DFT results

Calculations on Al on Rh's site at the 1/2⟨110⟩ edge dislocation in Rh [Fm-3m] (Burgers vector 1/2⟨110⟩, line along ⟨112⟩, glide plane (111), one defect per 9.3 Å of line) with GGA-PBEsol yield a distance between Al and its closest neighboring atom in the bulk of 2.67 Å and a Löwdin atomic charge on Al (bulk) of -0.47 e.